According to r2SCAN, Ca1 Ni3 [R3̄m, No. 166] has a formation energy of -0.12 eV per atom.